1. monoclinic HfO2, V_O–F_O pair, ground-state structure at each charge state q: DD-r2SCAN (remark: the pair may not be bound; the supercell may bias an open shell's anisotropy; not checked against measurements) lowest principal value of the elastic dipole (positive if it expands the crystal) (charge +2, Fermi level at the valence band top) -7.0 eV, middle principal value of the elastic dipole (positive if it expands the crystal) (charge +2, Fermi level at the valence band top) 0.6 eV, highest principal value of the elastic dipole (positive if it expands the crystal) (charge +2, Fermi level at the valence band top) 2.6 eV
2. beta-Si3N4 [P63/m], interstitial Si, in its lowest form at each charge: r2SCAN (remark: the supercell may bias an open shell's anisotropy; not checked against measurements) lowest principal value of the elastic dipole (positive if it expands the crystal) (charge +1, Fermi level at the valence band top) 0.3 eV, middle principal value of the elastic dipole (positive if it expands the crystal) (charge +1, Fermi level at the valence band top) 10.4 eV, highest principal value of the elastic dipole (positive if it expands the crystal) (charge +1, Fermi level at the valence band top) 10.4 eV
3. C [Fd-3m], B on C's site next to interstitial H, in its lowest form at each charge: r2SCAN (remark: the pair may not be bound) lowest principal value of the elastic dipole (positive if it expands the crystal) (charge -1, Fermi level at the valence band top) 8.6 eV, middle principal value of the elastic dipole (positive if it expands the crystal) (charge -1, Fermi level at the valence band top) 8.7 eV, highest principal value of the elastic dipole (positive if it expands the crystal) (charge -1, Fermi level at the valence band top) 39.5 eV
4. face-centered cubic Ir, V_Ir–Ag_Ir pair, lowest-energy state along the hop path: PBEsol (remark: this method missed its lab check) lowest principal value of the elastic dipole (positive if it expands the crystal) -8.8 eV, middle principal value of the elastic dipole (positive if it expands the crystal) -7.0 eV, highest principal value of the elastic dipole (positive if it expands the crystal) -5.9 eV
5. zinc-blende ZnS [F-43m], H_i–H_i pair, ground-state structure at each charge state q: r2SCAN (remark: the pair may not be bound; not checked against measurements) lowest principal value of the elastic dipole (positive if it expands the crystal) (charge +2, Fermi level at the valence band top) 12.8 eV, middle principal value of the elastic dipole (positive if it expands the crystal) (charge +2, Fermi level at the valence band top) 13.2 eV, highest principal value of the elastic dipole (positive if it expands the crystal) (charge +2, Fermi level at the valence band top) 16.1 eV
6. diamond cubic Si [Fd-3m], V_Si–As_Si pair, lowest-energy state along the hop path: r2SCAN (remark: a rival form or path lies close; this method missed its lab check) lowest principal value of the elastic dipole (positive if it expands the crystal) (charge 0) -20.7 eV, middle principal value of the elastic dipole (positive if it expands the crystal) (charge 0) -4.8 eV, highest principal value of the elastic dipole (positive if it expands the crystal) (charge 0) 0.9 eV
7. C-type Y2O3, point defect Ga_i, lowest-energy state along the hop path: PBEsol (remark: a rival form or path lies close; not checked against measurements) lowest principal value of the elastic dipole (positive if it expands the crystal) (charge +1, Fermi level at the valence band top) 6.4 eV, middle principal value of the elastic dipole (positive if it expands the crystal) (charge +1, Fermi level at the valence band top) 6.4 eV, highest principal value of the elastic dipole (positive if it expands the crystal) (charge +1, Fermi level at the valence band top) 16.9 eV
8. beta-Ga2O3 [C2/m], interstitial C, in its lowest form at each charge: DD-r2SCAN (remark: not checked against measurements) lowest principal value of the elastic dipole (positive if it expands the crystal) (charge +2, Fermi level at the valence band top) 3.6 eV, middle principal value of the elastic dipole (positive if it expands the crystal) (charge +2, Fermi level at the valence band top) 12.5 eV, highest principal value of the elastic dipole (positive if it expands the crystal) (charge +2, Fermi level at the valence band top) 30.3 eV